Calculated properties

Crystal, Symmetry, Method, Result
rhombohedral SrBaSbI, #160, SevenNet-0 (machine-learned potential), Hill shear modulus 13.04 GPa; modulus of elasticity (Hill average) 34.26 GPa; elastic stiffness c11 55.65 GPa; elastic stiffness c12 23.01 GPa; elastic stiffness c13 21.66 GPa; elastic stiffness c33 37.66 GPa
orthorhombic ordered Mg0.5Zn0.5Te, #31, PET-OMAD-S+D3(BJ) (machine-learned potential), "Hill shear modulus 15.61 GPa; modulus of elasticity (Hill average) 41.98 GPa; Poisson's ratio (Voigt–Reuss–Hill average) 0.345; speed of sound (longitudinal, polycrystalline) 3.680 km/s; polycrystalline transverse sound velocity 1.790 km/s; Debye temperature from elastic constants 194.0 K"
MgBeSi2P4, I-4, PET-OMAD-S (machine-learned potential), Hill shear modulus 43.63 GPa; modulus of elasticity (Hill average) 111.6 GPa; elastic stiffness c11 124.1 GPa; elastic stiffness c12 63.00 GPa; elastic stiffness c13 64.68 GPa; elastic stiffness c33 126.1 GPa
Li2TlCl3, P-4m2, WC, Hill shear modulus 9.12 GPa; modulus of elasticity (Hill average) 24.50 GPa; elastic stiffness c11 42.81 GPa; elastic stiffness c12 14.23 GPa; elastic stiffness c13 20.68 GPa; elastic stiffness c33 37.33 GPa